adatom-bearing Co(0001), reaction Co* + 2 HCl(g) + PMe3(g) → CoCl2(PMe3)(g) + H2(g) at the added Co atom (originally bonded to 3 Co), surface unit cell of 1.31 nm² by RPBE//r²SCAN+rVV10 (remark: not checked against measurements; another spin state is close in energy) → total reaction energy per atom removed -1.08 eV
β-Si3N4(0001) with 6.0 NH2 and 6.0 NH per nm², band of the antisymmetric N-H stretch of weakly hydrogen-bonded NH2 bonded to Si (2 modes per cell) at the reacting site after the step N-MoF5* + N2H4 → N-MoF4(NHNH2)* + HF (earlier: MoF6 binds at N-H and loses F as HF; one surface proton had also moved), 1.5 nm² cell by rev-vdW-DF2 (remark: such values missed their lab check in r2SCAN+rVV10; the product may have lower forms) → intensity-weighted ⟨ν̃_harm⟩ 3495 cm^-1
borophosphosilicate glass with three B and two P to 14 Si (modelled as Si28B6P4O75), reaction Si-O + H2O → Si-OH + H-O of one molecule with one Si-O bond, at one 1.61 Å bond picked as typical, with the attacked Si bonded to 4 O, and the leaving O to 2 Si at an angle of 144° to the bond by PBE0-D3(BJ) on r²SCAN+rVV10 geometries (remark: barely checked against measurements; the glass is a bond-switching model; probably about 0.2 eV too low, to judge by coupled cluster on molecules) → E(TS) − E(free molecule) − E(empty glass) 1.44 eV
AlN (wurtzite), Fe content 16.7% of cation sites, relaxed lattice parameters and positions (zero stress), one Al40Fe8N48 SQS, no configurational averaging by r²SCAN+rVV10 (remark: the same calculation in HSE06 missed its lab check; an electronic state is unsure) → theoretical band-gap energy (counting any defect levels) 1.01 eV
ZrCl4/Si0.5Ge0.5(100) adsorption system, clean p(2×2) substrate with buckled dimers, adsorbed without dissociation, 0.82/nm² by r²SCAN+rVV10 (remark: this method missed its lab check; one random arrangement of the alloy) → binding energy to the surface (negative if bound) -1.61 eV
methylated amorphous SiO2 with 2.8 Si-CH3/nm² and 1.4 OH/nm² (model of SiOCH), reaction C3H9Si* + H2 → C3H10Si + H* at a full inhibitor layer of (diethylamino)trimethylsilane (bound by SiMe3(NEt2) + H* → SiC3H9* + C4H11N; 0.7 per nm²), A = 1.45 nm², P = 10 Pa by transition-state theory on HSE06-D3(BJ)//r²SCAN+rVV10 (remark: r2SCAN+rVV10 missed its lab check on layers' densities and losses; one patch of a glass that a learned potential made; the slab may have a lower form) → Arrhenius activation energy for reaction from the adsorbed state (250 °C) 2.62 eV, base-10 logarithm of the unimolecular rate constant from the adsorbed state in s⁻¹ at 250 °C -14.7, log10 of the reverse rate constant in s⁻¹ at 250 °C -3.9, Arrhenius activation energy for desorption of the gaseous product at 250 °C 0.45 eV, log10 k_des (k_des in s⁻¹) for the gaseous product at 250 °C 11.3, log10 of the reactive sticking coefficient at 250 °C -27.4
TiCl4 adsorbed on bare RuAl(110), coverage 1.00 per nm², intact by vdW-DF2 (remark: the same calculation in r2SCAN+rVV10 missed its lab check; partly dissociated, with a bond stretched by over 18%; at best metastable, as a reacted form is lower in r2SCAN+rVV10) → binding energy to the surface (negative if bound) -1.50 eV
rutile TiO2 with 1 Mg for Ti and 1 O vacancy in 16 formula units, lowest arrangement found, stress-free, space group Cm, the ideal rutile cell's axes a ≤ b by PBEsol (remark: not checked against measurements; undoped rutile TiO2 comes out much too soft; includes local shifts around the defects) → site-averaged Ti polar displacement δa 0.022 Å, polar displacement parallel to b averaged over titanium sites 0.022 Å, average Ti polar off-centering along c 0.068 Å
Ir(CH2CHCH2)2(CH2CHCH)/Ir(111) adsorption system by rev-vdW-DF2 (remark: this method missed its lab check) → formation energy (reference species: Ir(s), CH4(g), H2(g)) 7.14 eV
amorphous In-Ga-Zn-O (In:Ga:Zn = 2:1:2), In atom (bonded to 5 O; 3.54 Å from the defect) at an O vacancy (charge 0; the missing O was bonded to 2 In, 1 Ga and 1 Zn; nearest metals Zn at 1.5 Å, In at 1.9 Å, Ga at 2.5 Å, In at 2.6 Å and Zn at 3.1 Å) by LAK on r²SCAN geometries (remark: such values missed their lab check, which had only other elements; a learned potential made the glass) → quadrupole coupling constant C_Q of ¹¹⁵In 252 MHz
gas-phase silylation Rh(EtCp)(chd) + SiH4 → Rh(SiH3)(chd) + EtCpH, EtCpH: 1-ethylcyclopentadiene, chd: 1,3-cyclohexadiene by ωB97M-V//ωB97X-D3(BJ) (remark: not checked against measurements) → H(products) − H(reactants) at 298 K 195.9 kJ mol⁻¹, ΔG_rxn (100 °C, 1 bar) 169.9 kJ mol⁻¹, ΔG_rxn (200 °C, 1 bar) 162.9 kJ mol⁻¹, ΔG_rxn (300 °C, 1 bar) 155.9 kJ mol⁻¹, ΔG_rxn (400 °C, 1 bar) 148.9 kJ mol⁻¹
interstitial Rh in amorphous HfSiO4, defect charge +3, EF at mid-gap, mean over cells (lowest-energy site in each) by r²SCAN+rVV10 on r²SCAN geometries (remark: not checked against measurements; a learned potential made the glass) → solution energy referenced to bulk Rh 4.40 eV, solution energy (atomic Rh reference) -1.39 eV
reaction Rh(acac)(cod)* + O* → Rh(cod)* + CH3C(O)2CHC(CH3)O* on Rh(111), acac: acetylacetonate, cod: 1,5-cyclooctadiene by r²SCAN+rVV10//rev-vdW-DF2 (remark: the same calculation in rev-vdW-DF2 missed its lab check; the saddle is only one stage's, and another may be higher; DFT didn't follow the whole path; the slab's lower magnetic state isn't used) → reaction barrier referenced to the separately adsorbed reactants 1.39 eV
bare (111)-oriented copper surface, Cl atom (in Cl3MoO; bonded to Mo, and to Cu of the surface) of reacted MoOCl4 (split into Cl3MoO (on Cu) and Cl (on Cu)), surface concentration Γ = 1.14 nm⁻² by RPBE ΔSCF on r²SCAN+rVV10 geometries (remark: its lab check passed, but had no case like this; other products may be lower) → Cl 2p3/2 core-electron binding energy (CEBE) from EF on a scale anchored to one measured line 198.42 eV
a-InGaZnO4 at a low density of 5.24 g/cm³, O atom (bonded to 1 In and 3 Zn; 3.01 Å from the defect) at an O vacancy holding one H (charge -1; as H on metal; the missing O was bonded to 1 In, 1 Ga and 1 Zn; nearest metals Zn at 1.5 Å, Ga at 1.9 Å, In at 2.2 Å, Zn at 2.7 Å and In at 3.1 Å) by HSE06 on r²SCAN geometries (remark: such values missed their lab check; a learned potential made the glass; metals trap two of the electrons, and in HSE06 such forms are almost never as stable as charge +1) → ¹⁷O quadrupole coupling C_Q (eQV_zz/h) 1.75 MHz
one Ga atom on free-standing pristine monolayer 1H-TaS2, at the transition state for passing through by rev-vdW-DF2 → distance from the sheet's mid-plane 0.79 Å, net atomic charge of Ga from Bader analysis 0.72 e, site-projected moment of Ga (Hirshfeld scheme) 0.00 μB, total spin moment M_tot 0 μB, r_min(Ga–S) 2.18 Å, r_min(Ga–Ta) 2.55 Å
F⁻-induced Si–Sn bond scission in the SiGeSn model cluster Si(OH)3-SnH3 in water, 3 extra explicit H2O, [etchant] = 1 M, associative pathway by ωB97M-V/SMD//B3LYP-D4 (remark: this method missed its lab check; the change with temperature is unreliable) → free energy of activation ΔG_act (80 °C, max. rise from reactants or any prior minimum) 42.9 kJ mol⁻¹, per-bond log10 TST rate (rate in s⁻¹) for 1 M etchant at T = 80 °C 6.5
amorphous In-Ga-Zn-O (In:Ga:Zn = 5:1:3), In atom (bonded to 6 O at 2.13 to 2.34 Å) (the higher in coupling of 2 such), pristine structure from quench run 2 by r²SCAN (remark: such values missed their lab check, which had only other elements; a learned potential made the glass) → quadrupole coupling constant C_Q of ¹¹⁵In 146 MHz, electric-field-gradient (EFG) asymmetry η 0.73
bare (110)-oriented tungsten surface, N atom (in C2H6N; bonded to 2 C, and to 2 W of the surface) of reacted Ta(NMe2)5 (split into C8H24N4Ta (on W) and C2H6N (on W)), surface concentration Γ = 0.88 nm⁻² by r²SCAN ΔSCF on r²SCAN+rVV10 geometries (remark: not checked against measurements; other products may be lower) → N 1s BE shift (adsorbate-free surface WF added, ref. avg. of inequivalent N atoms bonded to 2 C and Ta in PDMAT gas) 1.00 eV, initial-state part of the N 1s shift (relative to N bonded to 2 C and Ta in gaseous Ta(NMe2)5, the mean over its unlike such atoms, after adding the adsorbate-free surface's work function) 3.21 eV, final-state (screening) part of the N 1s shift (relative to N bonded to 2 C and Ta in gaseous Ta(NMe2)5, the mean over its unlike such atoms, after adding the adsorbate-free surface's work function) -2.21 eV
the gas-phase dissociative ionization e⁻ + SbO(OH)2 → Sb(OH)2⁺ + O + 2 e⁻ by r²SCAN-D4//ωB97X-D3(BJ) (remark: not checked against measurements) → thermochemical threshold Eth(0 K) 10.84 eV
beta-brass (CuZn) [Pm-3m] by TASK (remark: not checked against measurements) → Sharvin conductance per unit area through the (001) plane 1.04 ×10¹⁵ S/m², Sharvin conductance per unit area through the (110) plane 1.03 ×10¹⁵ S/m², Sharvin conductance per unit area through the (111) plane 1.09 ×10¹⁵ S/m², average Sharvin conductance per unit area over all plane orientations 1.05 ×10¹⁵ S/m²
a-Al2O3/a-InGa3Zn2O8 stack, O atom (bonded to 2 Ga at 1.88 to 1.89 Å and 1 In at 2.07 Å; 1.1 Å into the amorphous InGa3Zn2O8 from the interface) in a stack by r²SCAN ΔSCF on HSE06 geometries (remark: atoms' shifts narrowly missed their lab check; one small model of the interface) → EB − ⟨EB⟩ for O 1s (average taken inside the amorphous InGa3Zn2O8) -0.06 eV
native oxide of Co metal (wurtzite CoO(0001) model, 5.7 bridging OH groups per nm²), MoCl5 adsorbed on a full inhibitor layer of butanethiol (bound by BuSH + OH* → C4H9S* + H2O; 5.7 per nm²), A = 1.40 nm², P = 10 Pa by transition-state theory on HSE06-D3(BJ)//r²SCAN+rVV10 (remark: not checked against measurements; its electronic state is in doubt; with estimated vibrations) → base-10 logarithm of the equilibrium fractional coverage of the intact adsorbate at 400 °C, without reactions -11.2
polar orthorhombic (Pca21) HfO2, (101) film, 0% epitaxial strain by r²SCAN+rVV10 → Hf effective coordination number 6.8, average bond distance of Hf to its bonded neighbors 2.132 Å, O effective coordination number 3.4, average bond distance of O to its bonded neighbors 2.131 Å
amorphous In-Ga-Zn-O (In:Ga:Zn = 1:3:2), O atom (bonded to 2 Ga and 1 Zn; 3.64 Å from the defect) at interstitial H (charge +1; as a hydroxyl; nearest metals Ga at 2.4 Å, Zn at 2.5 Å, Zn at 2.8 Å, Zn at 2.9 Å and Zn at 2.9 Å) by LAK on r²SCAN geometries (remark: such values missed their lab check; a learned potential made the glass) → ¹⁷O quadrupole coupling C_Q (eQV_zz/h) 4.62 MHz
hydroxylated monoclinic ZrO2(-111) surface (4.5 bridging OH/nm²), surface Zr atom (bonded to 6 O, and to Cl of the adsorbate; 1.5 Å below the adsorbate-free surface's top heavy atom) beside reacted SiH2Cl2 (split into SiH2 (on O) and 2 × Cl (on Zr)), surface concentration Γ = 0.75 nm⁻² by r²SCAN+rVV10 (remark: other products may be lower) → min. Zr-O bond distance 2.00 Å, largest bonded Zr–O distance 2.57 Å, interatomic distance of the Zr-Cl bond (substrate to adsorbate) 2.52 Å
aqueous equilibrium [VF6]⁻ + F⁻ ⇌ [VF7]²⁻ by ωB97M-V/C-PCM//B3LYP-D4 with no outer waters (remark: the same calculation in ωB97M-V/SMD missed its lab check) → log10 K_assoc at T = 25 °C -8.9
bare (0001) surface of α-Al2O3, O atom (bonded to Mo, and to Al of the surface) of intact adsorbed MoOCl4, surface concentration Γ = 0.73 nm⁻² by r²SCAN+rVV10 (remark: partly dissociated, with a bond stretched by over 18%; a bond of the surface opens) → r(O-Mo) 1.72 Å, O–Al(surf) bond length 1.93 Å, height along the surface normal, measured from the adsorbate-free slab's topmost heavy atom 2.1 Å
inward C diffusion at Mo(110), 1.8 × 10¹⁴ C atoms/cm², from the preferred adsorption site to the preferred site up to 2.15 Å below the surface by r²SCAN+rVV10 on rescaled rev-vdW-DF2 geometries → overall energy barrier without zero-point correction 1.80 eV
holes self-trapped as a peroxide in the +2 charge state in amorphous gallium zinc oxide (Ga:Zn atomic ratio 2:1), on atoms up to a few Å from a valence-band-edge O atom initially bound to Zn (1.81 Å), Zn (1.84 Å) and Zn (1.91 Å) by HISS (remark: a learned potential made the glass; not checked against measurements, and a related check on crystals missed; one site in one model) → (+2/0) charge transition level below the CBM 2.66 eV, (+2/0) charge transition level above the VBM 1.04 eV
amorphous In-Zn-O with In:Zn = 1:1, O atom (bonded to 2 In and 2 Zn; 3.04 Å from the defect) at interstitial H (charge -1; as H on metal; nearest metals In at 1.8 Å, Zn at 2.3 Å, Zn at 2.6 Å, Zn at 2.7 Å and In at 3.2 Å) by r²SCAN (remark: such values missed their lab check; a learned potential made the glass; usually not the lowest form at this charge) → ¹⁷O quadrupole coupling C_Q (eQV_zz/h) -1.31 MHz, electric-field-gradient (EFG) asymmetry η 0.26
Mg + Rb system (two neutral atoms in free space), zero of energy at infinitely separated atoms, lowest electronic state obtained by scalar-relativistic ωB97M-V (remark: not checked against measurements) → energy relative to the separated atoms at R = 1.8 Å 7.939 eV, energy relative to the separated atoms at R = 2 Å 5.014 eV, energy relative to the separated atoms at R = 2.2 Å 3.345 eV, energy relative to the separated atoms at R = 2.4 Å 2.207 eV, energy relative to the separated atoms at R = 2.6 Å 1.414 eV, energy relative to the separated atoms at R = 2.8 Å 0.870 eV